DFT (r2SCAN) gives an In atom (bonded to 6 O; 2.67 Å from the defect) at an O vacancy holding one H (charge +1; as H on metal; the missing O was bonded to 2 In and 1 Ga; nearest metals Ga at 1.9 Å, In at 2.1 Å, In at 2.7 Å, In at 3.3 Å and In at 3.5 Å) in amorphous In-Ga oxide (In:Ga = 2:1) (remark: such values missed their lab check, which had only other elements; a learned potential made the glass) a ¹¹⁵In quadrupolar coupling constant C_Q of -305 MHz and an electric field gradient asymmetry parameter of 0.54.